DFT results

Formula  Theory  Remark  Ea,app along the proposed path (gas-phase reactant as reference) [eV]
the reaction ZnBr2* → ZnBr* + Br* on Mo(110)  rev-vdW-DF2  this method missed its lab check; no saddle, as the path falls straight to the products; a reactant or product has no intact minimum  -2.76